First-principles data

clean Ru(0001), surface Ru atom (bonded to H and 9 Ru, and to Si of the adsorbate; 0.1 Å above the adsorbate-free surface's top heavy atom; one of 2 alike) beside the adsorbed product of the step SiH3(NiPr2) → SiH3* + NiPr2*, adsorption density 0.99 nm⁻²; r2SCAN ΔSCF on r2SCAN+rVV10 geometries (remark: its lab check passed, but had no case like this; the product may have lower forms); Fermi-referenced Ru 3d5/2 XPS binding energy calibrated to a single measured peak 279.81 eV; Ru 3d5/2 chemical shift referenced to the substrate's own Ru 3d5/2 line -0.19 eV; initial-state contribution to the Ru 3d5/2 core-level shift relative to the substrate peak -0.25 eV; final-state contribution to the Ru 3d5/2 core-level shift relative to the substrate peak 0.06 eV